{"formula": "bare (0001) face of ruthenium", "case": "(cyclopentadienyl)tris(dimethylamido)hafnium adsorbed on a full inhibitor layer of benzenethiol (bound by PhSH → C6H5S* + ½ H2; 1.9 per nm²), less one molecule per cell,, 1.57 nm² cell, gas at 10 Pa", "xc": "transition-state theory on optB88-vdW//r²SCAN+rVV10", "remark": "not checked against measurements; the inhibitors move aside, over an unknown barrier; with estimated vibrations", "base-10 logarithm of the equilibrium fractional coverage of the intact adsorbate at 250 °C, without reactions": -3.9}
{"formula": "hydroxylated wurtzite ZnO(0001) (5.6 bridging OH/nm²)", "case": "HfCl4 adsorbed on a full inhibitor layer of butanethiol (bound by BuSH + OH* → C4H9S* + H2O; 5.5 per nm²), less one molecule per cell,, 1.44 nm² cell, gas at 10 Pa", "xc": "transition-state theory on ωB97M-V//r²SCAN+rVV10", "remark": "not checked against measurements; the polar slab has an unscreened field; with estimated vibrations", "base-10 logarithm of the equilibrium fractional coverage of the intact adsorbate at 250 °C, without reactions": -4.1}
{"formula": "amorphous TiO2 with 4.1 OH per nm² plus the O-MoOCl3* groups left by O-H* + MoOCl4 → O-MoOCl3* + HCl", "case": "H2 adsorbed, 1.46 nm² cell, gas at 10 Pa", "xc": "transition-state theory on HSE06-D3(BJ)//r²SCAN+rVV10", "remark": "not checked against measurements; one patch of a glass that a learned potential made", "base-10 logarithm of the equilibrium fractional coverage of the intact adsorbate at 250 °C, without reactions": -7.3}
{"formula": "bare (110) face of copper", "case": "MoCl5 adsorbed on a full inhibitor layer of aniline (bound by aniline → C6H6N* + ½ H2; 3.7 per nm²), less one molecule per cell,, 1.08 nm² cell, gas at 10 Pa", "xc": "transition-state theory on rev-vdW-DF2//r²SCAN+rVV10", "remark": "not checked against measurements; with estimated vibrations", "base-10 logarithm of the equilibrium fractional coverage of the intact adsorbate at 400 °C, without reactions": 0.0}
{"formula": "bare (100) face of TiN", "case": "Mo(CO)6 adsorbed on a full inhibitor layer of trimethoxy(phenyl)silane (bound by SiPh(OMe)3 → SiC8H11O2* + CH3O*; 1.1 per nm²), 1.78 nm² cell, gas at 10 Pa", "xc": "transition-state theory on optB88-vdW//r²SCAN+rVV10", "remark": "not checked against measurements; with estimated vibrations", "base-10 logarithm of the equilibrium fractional coverage of the intact adsorbate at 250 °C, without reactions": -3.6}
{"formula": "Si(100)-2×1:Cl, with a single Cl on every dimer atom", "case": "MoOCl4 adsorbed, 1.18 nm² cell, gas at 10 Pa", "xc": "transition-state theory on r²SCAN+rVV10", "remark": "not checked against measurements", "base-10 logarithm of the equilibrium fractional coverage of the intact adsorbate at 250 °C, without reactions": -9.1}
{"formula": "amorphous SiO2 with 4.1 OH per nm²", "case": "(cyclopentadienyl)tris(dimethylamido)zirconium adsorbed on a full inhibitor layer of (dimethylamino)trimethylsilane (bound by SiMe3(NMe2) + H* → SiC3H9* + C2H7N; 2.8 per nm²), less one molecule per cell,, 1.45 nm² cell, gas at 10 Pa", "xc": "transition-state theory on optB88-vdW//r²SCAN+rVV10", "remark": "not checked against measurements; one patch of a glass that a learned potential made; the slab has a lower form; with estimated vibrations", "base-10 logarithm of the equilibrium fractional coverage of the intact adsorbate at 250 °C, without reactions": -6.0}
{"formula": "bare amorphous HfO2", "case": "(cyclopentadienyl)tris(dimethylamido)hafnium adsorbed, 1.19 nm² cell, gas at 10 Pa", "xc": "transition-state theory on r²SCAN+rVV10", "remark": "crowded by its periodic images; one patch of a glass that a learned potential made", "base-10 logarithm of the equilibrium fractional coverage of the intact adsorbate at 250 °C, without reactions": 0.0}
{"formula": "bare (110) face of tungsten", "case": "MoF6 adsorbed on a full inhibitor layer of butylphosphonic acid (bound by BuPO3H2 → PC4H10O3* + ½ H2; 5.4 per nm²), 1.48 nm² cell, gas at 10 Pa", "xc": "transition-state theory on r²SCAN+rVV10", "remark": "not checked against measurements; each molecule is taken to wait as the bound ion; the adsorbed precursor is ionized, so this holds only at about one per cell; with estimated vibrations", "base-10 logarithm of the equilibrium fractional coverage of the intact adsorbate at 400 °C, without reactions": 0.0}
{"formula": "wurtzite CoO(0001) with 5.7 bridging OH per nm² (a model of cobalt's native oxide), carrying the product of Ru(dmbd)(CO)3 → Ru(dmbd)(CO)2* + CO", "case": "H2 adsorbed, 1.40 nm² cell, gas at 10 Pa", "xc": "transition-state theory on HSE06-D3(BJ)//r²SCAN+rVV10", "remark": "not checked against measurements", "base-10 logarithm of the equilibrium fractional coverage of the intact adsorbate at 250 °C, without reactions": -7.5}
{"formula": "non-crystalline Si3N4 with 4.3 surface NH2 and 4.3 surface NH per square nanometer", "case": "tricarbonyl(trimethylenemethane)ruthenium adsorbed on a full inhibitor layer of pinacolborane (bound by HBpin + H* → BC6H12O2* + H2; 1.7 per nm²), 1.16 nm² cell, gas at 10 Pa", "xc": "transition-state theory on optB88-vdW//r²SCAN+rVV10", "remark": "not checked against measurements; one patch of a glass that a learned potential made; the slab has a lower form; with estimated vibrations", "base-10 logarithm of the equilibrium fractional coverage of the intact adsorbate at 250 °C, without reactions": -7.2}
{"formula": "bare cubic TaN(100), distorted", "case": "tetrakis(dimethylamido)hafnium adsorbed on a full inhibitor layer of 3-hexyne (bound by hexyne → C6H9* + ½ H2; 3.2 per nm²), 1.54 nm² cell, gas at 10 Pa", "xc": "transition-state theory on optB88-vdW//r²SCAN+rVV10", "remark": "not checked against measurements; its electronic state is in doubt; the ideal slab's distortion is peculiar to this cell; with estimated vibrations", "base-10 logarithm of the equilibrium fractional coverage of the intact adsorbate at 250 °C, without reactions": -6.4}
{"formula": "hydroxylated monoclinic ZrO2(-111), with 4.5 bridging OH per nm², carrying the product of O-H* + MoCp2H2 → O-MoH2(C5H5)* + CpH", "case": "H2 adsorbed, 1.33 nm² cell, gas at 10 Pa", "xc": "transition-state theory on ωB97M-V//r²SCAN+rVV10", "remark": "not checked against measurements", "base-10 logarithm of the equilibrium fractional coverage of the intact adsorbate at 250 °C, without reactions": -7.6}
{"formula": "a-WO3 surface (4.1 OH nm⁻²) representing the native oxide of tungsten", "case": "tetrakis(dimethylamido)hafnium adsorbed on a full inhibitor layer of butylphosphonic acid (bound by BuPO3H2 + OH* → PC4H10O3* + H2O; 1.4 per nm²), less one molecule per cell,, 1.46 nm² cell, gas at 10 Pa", "xc": "transition-state theory on HSE06-D3(BJ)//r²SCAN+rVV10", "remark": "not checked against measurements; one patch of a glass that a learned potential made; with estimated vibrations", "base-10 logarithm of the equilibrium fractional coverage of the intact adsorbate at 250 °C, without reactions": -7.4}
{"formula": "bare (111) face of iridium", "case": "tricarbonyl(trimethylenemethane)ruthenium adsorbed on a full inhibitor layer of (dimethylamino)trimethylsilane (bound by SiMe3(NMe2) → SiC5H14N* + ½ H2; 1.9 per nm²), less one molecule per cell,, 1.59 nm² cell, gas at 10 Pa", "xc": "transition-state theory on optB88-vdW//r²SCAN+rVV10", "remark": "not checked against measurements; with estimated vibrations", "base-10 logarithm of the equilibrium fractional coverage of the intact adsorbate at 250 °C, without reactions": -4.2}
{"formula": "unpassivated (111)-oriented CoSi2 with a terminal Si-Co-Si trilayer", "case": "MoCl5 adsorbed on a full inhibitor layer of butanethiol (bound by BuSH → C4H9S* + H*; 3.6 per nm²), 1.10 nm² cell, gas at 10 Pa", "xc": "transition-state theory on r²SCAN+rVV10", "remark": "not checked against measurements; each molecule is taken to wait as the bound ion; the adsorbed precursor is ionized, so this holds only at about one per cell; with estimated vibrations", "base-10 logarithm of the equilibrium fractional coverage of the intact adsorbate at 400 °C, without reactions": -0.5}
{"formula": "amorphous Al2O3 surface with an OH density of 7.2 nm⁻²", "case": "H2 adsorbed on a full inhibitor layer of 1-octanethiol (bound by OctSH + OH* → C8H17S* + H2O; 4.5 per nm²), 1.11 nm² cell, gas at 10 Pa", "xc": "transition-state theory on r²SCAN+rVV10", "remark": "this method missed its lab check on layers' densities and losses; one patch of a glass that a learned potential made; the slab has a lower form", "base-10 logarithm of the equilibrium fractional coverage of the intact adsorbate at 250 °C, without reactions": -9.2}
{"formula": "bare (110) face of molybdenum", "case": "MoCl5 adsorbed on a full inhibitor layer of iodoethane (bound by EtI → C2H5* + I*; 2.6 per nm²), less one molecule per cell,, 1.54 nm² cell, gas at 10 Pa", "xc": "transition-state theory on optB88-vdW//r²SCAN+rVV10", "remark": "not checked against measurements; the inhibitors move aside, over an unknown barrier; with estimated vibrations", "base-10 logarithm of the equilibrium fractional coverage of the intact adsorbate at 400 °C, without reactions": 0.0}
{"formula": "hydrogen-passivated Si0.5Ge0.5(100)-(2×1) surface with a single H on every dimer atom", "case": "B2H6 adsorbed, 1.22 nm² cell, gas at 10 Pa", "xc": "transition-state theory on rev-vdW-DF2//r²SCAN+rVV10", "remark": "not checked against measurements; one random arrangement of the alloy", "base-10 logarithm of the equilibrium fractional coverage of the intact adsorbate at 250 °C, without reactions": -8.7}
{"formula": "Ge(100)-2×1:H, with a single H on every dimer atom", "case": "SiHCl3 adsorbed, 1.28 nm² cell, gas at 10 Pa", "xc": "transition-state theory on optB88-vdW//r²SCAN+rVV10", "remark": "not checked against measurements", "base-10 logarithm of the equilibrium fractional coverage of the intact adsorbate at 250 °C, without reactions": -9.0}